Computed values

[scalar-relativistic r²SCAN] isolated system of one neutral fluorine atom and one neutral indium atom, lowest electronic state located, positive if the negative end points away from In: net electric dipole at a pair distance of 0.2 Å = -2.24 D, net electric dipole at a pair distance of 0.25 Å = -2.79 D, net electric dipole at a pair distance of 0.3 Å = -3.05 D, net electric dipole at a pair distance of 0.35 Å = -3.50 D, net electric dipole at a pair distance of 0.4 Å = -3.41 D, net electric dipole at a pair distance of 0.45 Å = -1.93 D
[PBE0-D3(BJ)] gaseous BiI (remark: spin-orbit coupling is treated only roughly): total dipole moment = 2.26 D, HOMO level = -6.08 eV, theoretical frontier orbital energy gap = 3.11 eV, ZPE = 1.1 kJ/mol, standard molar entropy at 298 K = 274 J/(mol K), harmonic ν̃ of the most intense IR band = 179 cm⁻¹
[rev-vdW-DF2] gaseous Tm(C2H12B2N)3(thf) (C2H12B2N has SMILES [BH3-][N+]([BH3-])(C)C), from the crystal with space group P21/c, 4 formula units per primitive cell: dipole moment magnitude = 5.32 D, mean Tm–O bond distance = 2.371 Å, mean Tm–B bond distance = 2.785 Å
[scalar-relativistic r²SCAN] isolated system of one neutral beryllium atom and one neutral chromium atom, lowest electronic state located, positive if the negative end points away from Cr: net electric dipole at a pair distance of 2.2 Å = 1.62 D
[scalar-relativistic r²SCAN] an isolated pair of neutral Ge and Lu atoms, lowest electronic state found, positive if the Lu end is positive: net electric dipole at a pair distance of 0.8 Å = 5.12 D, net electric dipole at a pair distance of 0.9 Å = 5.04 D, net electric dipole at a pair distance of 1 Å = 5.11 D, net electric dipole at a pair distance of 1.1 Å = 2.12 D, net electric dipole at a pair distance of 1.2 Å = 2.25 D, net electric dipole at a pair distance of 1.3 Å = 2.28 D
[scalar-relativistic r²SCAN] isolated system of one neutral beryllium atom and one neutral arsenic atom, lowest electronic state located, positive if the negative end points away from As: net electric dipole at a pair distance of 0.1 Å = 2.84 D, net electric dipole at a pair distance of 0.125 Å = 2.61 D, net electric dipole at a pair distance of 0.15 Å = 2.15 D, net electric dipole at a pair distance of 0.2 Å = 2.59 D, net electric dipole at a pair distance of 0.25 Å = 3.32 D, net electric dipole at a pair distance of 0.3 Å = 3.74 D
[PBE0-D3(BJ)] gaseous BeMe2: total dipole moment = 0.00 D, HOMO level = -8.05 eV, theoretical frontier orbital energy gap = 7.77 eV, ZPE = 187.6 kJ/mol, standard molar entropy at 298 K = 281 J/(mol K), harmonic ν̃ of the most intense IR band = 746 cm⁻¹
[ωB97M-V without VV10//ωB97X-D3(BJ)] gaseous AlH(NMe3), name: hydrido(trimethylamine)aluminium: permanent electric dipole moment = 4.85 D
[PBE0-D3(BJ)] gaseous Pd(allyl)2: total dipole moment = 0.00 D, HOMO level = -5.94 eV, theoretical frontier orbital energy gap = 5.53 eV, ZPE = 370.5 kJ/mol, standard molar entropy at 298 K = 366 J/(mol K), harmonic ν̃ of the most intense IR band = 468 cm⁻¹
[ωB97M-V without VV10//ωB97X-D3(BJ)] gaseous GeCl(NH2)2, name: diamidochlorogermanium: permanent electric dipole moment = 2.00 D
[rev-vdW-DF2] gaseous Zn(bipy)(acac)2, from the crystal with space group P212121, 4 formula units per primitive cell: dipole moment magnitude = 6.10 D, mean Zn–O bond distance = 2.074 Å, mean Zn–N bond distance = 2.179 Å
[scalar-relativistic r²SCAN] isolated system of one neutral oxygen atom and one neutral hafnium atom, lowest electronic state located, positive if the negative end points away from Hf: net electric dipole at a pair distance of 0.5 Å = -0.52 D, net electric dipole at a pair distance of 0.6 Å = 0.22 D, net electric dipole at a pair distance of 0.7 Å = 0.56 D, net electric dipole at a pair distance of 0.8 Å = 0.66 D, net electric dipole at a pair distance of 0.9 Å = -3.69 D, net electric dipole at a pair distance of 1 Å = -2.87 D
[ωB97M-V without VV10//ωB97X-D3(BJ)] gaseous c-C4F7, name: heptafluorocyclobutyl radical: permanent electric dipole moment = 1.01 D
[PBE0-D3(BJ)] gaseous As(OtBu)3: total dipole moment = 1.51 D, HOMO level = -6.95 eV, theoretical frontier orbital energy gap = 6.73 eV, ZPE = 992.7 kJ/mol, standard molar entropy at 298 K = 623 J/(mol K), harmonic ν̃ of the most intense IR band = 1210 cm⁻¹
[PBE0-D3(BJ)] gaseous [Nb(OMe)5]2: total dipole moment = 0.87 D, HOMO level = -7.29 eV, theoretical frontier orbital energy gap = 6.28 eV, ZPE = 1107.8 kJ/mol, standard molar entropy at 298 K = 904 J/(mol K), harmonic ν̃ of the most intense IR band = 1161 cm⁻¹
[PBE0-D3(BJ)] gaseous SiI3N(CH3)2: dipole moment (magnitude) = 2.24 D, HOMO energy = -7.10 eV, theoretical HOMO-LUMO gap (E_LUMO − E_HOMO) = 5.29 eV, zero-point energy = 226.4 kJ/mol, standard molar entropy at 298 K = 464 J/(mol K)
[PBE0-D3(BJ)] gaseous [La(iBu)3]2: total dipole moment = 0.59 D, HOMO level = -5.07 eV, theoretical frontier orbital energy gap = 4.70 eV, ZPE = 1885.0 kJ/mol, standard molar entropy at 298 K = 998 J/(mol K), harmonic ν̃ of the most intense IR band = 3021 cm⁻¹
[ωB97M-V without VV10//ωB97X-D3(BJ)] gaseous MnO3, name: manganese trioxide: permanent electric dipole moment = 0.00 D
[PBE0-D3(BJ)] gaseous Ti(C5Me5)(OH)3: total dipole moment = 2.87 D, HOMO level = -6.44 eV, theoretical frontier orbital energy gap = 5.85 eV, ZPE = 689.6 kJ/mol, standard molar entropy at 298 K = 568 J/(mol K), harmonic ν̃ of the most intense IR band = 541 cm⁻¹
[PBE0-D3(BJ)] gaseous Ag(iPrCp): total dipole moment = 3.46 D, HOMO level = -5.59 eV, theoretical frontier orbital energy gap = 3.11 eV, ZPE = 437.2 kJ/mol, standard molar entropy at 298 K = 419 J/(mol K), harmonic ν̃ of the most intense IR band = 3041 cm⁻¹
[ωB97M-V without VV10//ωB97X-D3(BJ)] gaseous Rh(SiH3)(CO)4, name: tetracarbonyl(silyl)rhodium: permanent electric dipole moment = 1.23 D
[PBE0-D3(BJ)] gaseous HfCl4(NCMe), NCMe: acetonitrile: total dipole moment = 9.07 D, HOMO level = -8.56 eV, theoretical frontier orbital energy gap = 6.74 eV, ZPE = 135.8 kJ/mol, standard molar entropy at 298 K = 476 J/(mol K), harmonic ν̃ of the most intense IR band = 371 cm⁻¹
[scalar-relativistic r²SCAN] isolated system of one neutral silicon atom and one neutral chlorine atom, lowest electronic state located, positive if the negative end points away from Cl: net electric dipole at a pair distance of 0.4 Å = -0.51 D, net electric dipole at a pair distance of 0.45 Å = -0.62 D, net electric dipole at a pair distance of 0.5 Å = -0.65 D, net electric dipole at a pair distance of 0.6 Å = 1.05 D, net electric dipole at a pair distance of 0.7 Å = 1.43 D, net electric dipole at a pair distance of 0.8 Å = 1.65 D
[PBE0-D3(BJ)] gaseous MgCp(NiPr2): total dipole moment = 0.28 D, HOMO level = -5.21 eV, theoretical frontier orbital energy gap = 4.88 eV, ZPE = 727.6 kJ/mol, standard molar entropy at 298 K = 521 J/(mol K), harmonic ν̃ of the most intense IR band = 801 cm⁻¹
[ωB97M-V without VV10//ωB97X-D3(BJ)] gaseous CuCp(C2H4), name: (cyclopentadienyl)(ethylene)copper: permanent electric dipole moment = 2.57 D
[ωB97M-V without VV10//ωB97X-D3(BJ)] gaseous AcOtBu, name: tert-butyl acetate: permanent electric dipole moment = 1.95 D, isotropic static electronic polarizability = 12.3 Å3
[ωB97M-V without VV10//ωB97X-D3(BJ)] gaseous Ti(NMe2)2(OH)2, name: bis(dimethylamido)dihydroxotitanium: permanent electric dipole moment = 1.06 D
[ωB97M-V without VV10//ωB97X-D3(BJ)] gaseous Sn(NMe2)2, name: bis(dimethylamido)tin: permanent electric dipole moment = 0.20 D
[ωB97M-V without VV10//ωB97X-D3(BJ)] gaseous Al(allyl)2, name: bis(allyl)aluminium: permanent electric dipole moment = 0.59 D
[PBE0-D3(BJ)] gaseous TiBr3: dipole moment (magnitude) = 0.01 D, HOMO energy = -7.65 eV, theoretical HOMO-LUMO gap (E_LUMO − E_HOMO) = 4.44 eV, zero-point energy = 7.3 kJ/mol, standard molar entropy at 298 K = 362 J/(mol K)
[scalar-relativistic r²SCAN] isolated system of one neutral helium atom and one neutral rhodium atom, lowest electronic state located, positive if the negative end points away from Rh: net electric dipole at a pair distance of 0.7 Å = 1.41 D, net electric dipole at a pair distance of 0.8 Å = 1.35 D, net electric dipole at a pair distance of 0.9 Å = 1.23 D, net electric dipole at a pair distance of 1 Å = 1.70 D, net electric dipole at a pair distance of 1.1 Å = 1.56 D, net electric dipole at a pair distance of 1.2 Å = 1.39 D
[PBE0-D3(BJ)] gaseous MgCpCl: total dipole moment = 3.02 D, HOMO level = -7.32 eV, theoretical frontier orbital energy gap = 6.51 eV, ZPE = 223.8 kJ/mol, standard molar entropy at 298 K = 334 J/(mol K), harmonic ν̃ of the most intense IR band = 810 cm⁻¹